r2SCAN with semicore states run on amorphous InGaZnO4 of low density (5.53 g/cm³), In atom (bonded to 6 O at 2.10 to 2.30 Å), defect-free, quenched sample 4 (remark: such values missed their lab check, which had only other elements; a learned potential made the glass) finished: ¹¹⁵In quadrupole coupling C_Q (eQV_zz/h) = 216 MHz